Simulation summary

Within DD-RSH-CAM, interstitial potassium (K$_\text{i}$) in α-GaN is found to have a transition level above valence band (+1/0) of 3.60 eV and a transition level below conduction band (+1/0) of 0.03 eV.

Within r2SCAN+U, the (001) surface of BiMnO(AsO$_{4}$) [P$\bar{1}$, #2] (O-terminated, with As beneath) is found to have an empty surface states below conduction bottom of 0.18 eV and a tensile surface stress averaged over directions of 2.0 N/m.

A random alloy of Y2Mo0.5Mn1.5O7 [Fd-3m] was studied in DFT-HSE06, where its calculated band gap equals 1.1 eV.

A missing tungsten atom (V$_\text{W}$) in Sc$_{6}$WO$_{12}$ [R$\bar{3}$, #148] was studied in DFT-HSE06, where its transition level above valence band (+4/+3) equals 0.99 eV, its transition level below conduction band (+4/+3) equals 3.66 eV, its transition level above valence band (-1/-2) equals 1.99 eV, its transition level below conduction band (-1/-2) equals 2.67 eV, its transition level above valence band (-2/-6) equals 2.60 eV and its transition level below conduction band (-2/-6) equals 2.06 eV.

Within DFT-r2SCAN, a neutral missing silicon atom (V$_\text{Si}$) in La$_{10}$Si$_{8}$O$_{3}$ [P6/mmm, #191] (6k site at (0.22, 0, 0.5), Si-rich conditions) is found to have a defect formation energy of 2.2 eV.

The (10$\bar{1}$1) surface of IrO$_{3}$ [R$\bar{3}$c, #167] (terminated by half a layer of O, with O and Ir beneath) was studied in DFT-r2SCAN, where its surface energy equals 1.2 J/m².

Within r2SCAN+rVV10, Nb2TeS3 [Pm] is found to have a layer thickness between outermost nuclei of 3.54 Å, a layer strain when freed of 0.0 %, a layer spacing in the crystal of 6.49 Å and a shortest contact between layers of 3.60 Å.

Samarium incorporated on the copper sublattice in tetragonal Cu$_2$BeSiTe$_4$ [I-42m, no. 121] was studied in r2SCAN+rVV10 with HSE06 band edges (remark: further charges may be stable), where its zero phonon line (electron capture at charge +1) equals 0.50 eV, its relaxation energy (electron capture at charge +1) equals 0.24 eV, its mean phonon energy (electron capture at charge +1) equals 19 meV and its classical barrier to nonradiative capture (electron capture at charge +1) equals 0.07 eV.